an O vacancy holding one H in amorphous InGaZnO4 of low density (5.53 g/cm³); DD-PBE0 (remark: a learned potential made the glass; not checked against measurements; some of its traps are shallow in r2SCAN, and may ionise in a larger cell); standard deviation of the (+1/-1) charge transition level over sites 0.29 eV; standard deviation of the (+1/-1) charge transition level over sites, after any downhill hop in each charge state 0.26 eV